Computed values

With LAK on r²SCAN geometries, we obtain for 4H-SiC (P63mc) with In on 6.25% of the Si sites (3.0×10²¹ cm⁻³) (periodic array of neutral dopants, site beside 4 C (hexagonal), at the undoped r2SCAN lattice, site symmetry 3m, no spin-orbit coupling) (remark: not checked against measurements; another form is close in energy, and other methods may prefer it; its carriers are neither clearly free nor bound) a shift on doping of the fourth-lowest level into which the conduction band edge splits (minority spin) of 0.548 eV and a spectral weight of the fourth-lowest level into which the conduction band edge splits (minority spin) of 9 %.

With HSE06 on r²SCAN geometries, we obtain for heavily Bi-doped 4H-SiC (P6_3mc) with 6.25% substitution on the C sublattice (3.0×10²¹ cm⁻³) (r2SCAN cell dimensions of the dopant-free crystal, periodic neutral dopants, h site 4-fold coordinated by Si, local point group 3m, spin-orbit effects excluded) (remark: not checked against measurements; another form is close in energy, and other methods may prefer it; the conduction band edge is ill-defined) a shift on doping of the fourth-lowest level into which the conduction band edge splits (minority spin) of 0.154 eV, a spectral weight of the fourth-lowest level into which the conduction band edge splits (minority spin) of 17 %, a shift on doping of the fifth-lowest level into which the conduction band edge splits (minority spin) of 0.362 eV and a spectral weight of the fifth-lowest level into which the conduction band edge splits (minority spin) of 34 %.